[r2SCAN meta-GGA] cubic RuSi (ruthenium monosilicide) (Pm-3m), germanium at the ruthenium position (Ge_{Ru}): QTAIM atomic charge q(Ge) = -0.12 e, μ(Ge) = 0 μB, defect relaxation volume = 6.5 Å^3, shortest Ge-Si interatomic distance = 2.60 Å, shortest Ge-Ru interatomic distance = 2.90 Å
[r²SCAN on r²SCAN+rVV10 geometries] adsorbate-free (100) surface of Si0.5Ge0.5 with p(2×2)-ordered tilted dimers, surface Ge atom (bonded to Si and 2 Ge, and to Ru of the adsorbate; 0.4 Å below the adsorbate-free surface's top heavy atom) beside intact adsorbed RuCp2, θ = 0.82 nm⁻² (remark: one random arrangement of the alloy; partly dissociated, with a bond stretched by over 18%): Bader charge on Ge in the ground state = 0.04 e, net Bader charge of the core-ionized germanium atom, core-hole charge included = -0.40 e
[r²SCAN on r²SCAN+rVV10 geometries] Ge(100)-(2×1) with two H atoms per dimer, one at each end, surface Ge atom (bonded to 3 Ge, and to In of the adsorbate; 0.1 Å above the adsorbate-free surface's top heavy atom) beside the adsorbed product of the step Ge-H* + InMe3 → Ge-InMe2* + CH4, θ = 0.78 nm⁻² (remark: the product may have lower forms): Bader charge on Ge in the ground state = -0.17 e, net Bader charge of the core-ionized germanium atom, core-hole charge included = -0.47 e
[r2SCAN meta-GGA] hexagonal Pd2Si (dipalladium silicide) (P-62m), interstitial germanium diffusion: germanium Bader net charge in the minimum-energy state = 0.37 e, magnetic moment of Ge in the lowest-energy state = 0 μB, relaxation volume in the lowest-energy state = 18.2 Å^3, closest Ge-Pd contact in the lowest-energy structure = 2.40 Å, closest Ge-Si contact in the lowest-energy structure = 2.82 Å
[r2SCAN meta-GGA] trigonal W2C (tungsten hemicarbide) (P-31m), interstitial germanium diffusion: germanium Bader net charge in the minimum-energy state = -0.15 e, magnetic moment of Ge in the lowest-energy state = 0 μB, relaxation volume in the lowest-energy state = 14.2 Å^3, closest Ge-C contact in the lowest-energy structure = 2.23 Å, closest Ge-W contact in the lowest-energy structure = 2.45 Å
[r2SCAN meta-GGA] orthorhombic ZrSi2 (zirconium disilicide) (Cmcm), germanium at the zirconium position (Ge_{Zr}): QTAIM atomic charge q(Ge) = 0.02 e, μ(Ge) = 0 μB, defect relaxation volume = 4.7 Å^3, shortest Ge-Si interatomic distance = 2.56 Å
[r2SCAN meta-GGA] rutile GeO2 (P42/mnm), Ir on Ge's site, charge -1, atom: Ge with 6 O at 1.84 to 1.93 Å, 2.9 Å from the defect: ground-state Bader charge of Ge = 2.59 e, defect-induced change in the Bader charge on germanium = 0.01 e
[r2SCAN meta-GGA] an extra Ge atom in amorphous TiO2, charge +4, mean over cells (remark: a learned potential made the glass): Bader net charge q_B of Ge at the initial site of the migration path = 2.56 e, total spin moment at the initial state (IS) of the hop = 0.0 μB, d_NN(Ge) in the initial state of migration = 1.78 Å, strain energy of the amorphous host at the initial state of the hop = 6.32 eV
[r2SCAN meta-GGA] hexagonal TaB2 (tantalum diboride) (P6/mmm), germanium at the boron position (Ge_{B}): QTAIM atomic charge q(Ge) = -0.69 e, μ(Ge) = 0 μB, defect relaxation volume = 12.4 Å^3, shortest Ge-B interatomic distance = 1.97 Å
[r2SCAN meta-GGA] hexagonal AlCTi2 (P63/mmc), germanium at the titanium position (Ge_{Ti}): QTAIM atomic charge q(Ge) = 0.27 e, μ(Ge) = 0 μB, defect relaxation volume = -2.0 Å^3, shortest Ge-C interatomic distance = 2.17 Å
[r2SCAN meta-GGA] single interstitial Ge atom in a-AlN, charge 0 e, most stable site in each amorphous cell, cell-averaged (remark: a learned potential made the glass): Bader effective charge of Ge, positive for electron loss = -0.34 e, net magnetic moment (spin) = 0.0 μB
[r²SCAN on r²SCAN+rVV10 geometries] clean TiN(100), Ge atom (bonded to 4 Cl) of intact adsorbed GeCl4, θ = 0.86 nm⁻² (remark: partly dissociated, with a bond stretched by over 18%): Bader charge on Ge in the ground state = 1.14 e, net Bader charge of the core-ionized germanium atom, core-hole charge included = 0.92 e, adsorbate Bader electron gain in the core-hole state (overstates charge transfer) = 0.99
[r2SCAN meta-GGA] AlN (aluminium nitride), germanium at the aluminum position adjacent to silicon at the aluminum position (Ge_{Al}–Si_{Al}), charge -2, atom: Ge with 3 N at 2.10 to 2.51 Å and 2 Al at 2.68 Å, part of the defect: ground-state Bader charge of Ge = -0.12 e
[r2SCAN meta-GGA] single interstitial Ge atom in a-Ru72B28, seeded in the largest open-volume sites and relaxed, site-averaged (remark: a learned potential made the glass): Bader charge of Ge at the saddle point of the lowest-barrier hop = 0.35 e, Bader volume of Ge at the saddle point of the lowest-barrier hop = 12.3 Å^3, local magnetic moment of Ge at the transition state of the lowest-barrier jump = 0 μB, distance between Ge and the closest neighboring atom at the saddle point of the lowest-barrier jump = 2.33 Å
[r2SCAN meta-GGA] wurtzite GaN (P63mc), Ca on Ga's site next to Ge on Ga's site, charge 0, atom: Ge with 4 N at 1.83 to 1.91 Å, part of the defect: ground-state Bader charge of Ge = 2.02 e
[r2SCAN meta-GGA] monoclinic zirconium(IV) oxide, germanium at the zirconium position adjacent to silicon at the zirconium position (Ge_{Zr}–Si_{Zr}), charge 0, atom: Ge with 5 O at 1.82 to 1.95 Å, part of the defect: ground-state Bader charge of Ge = 2.45 e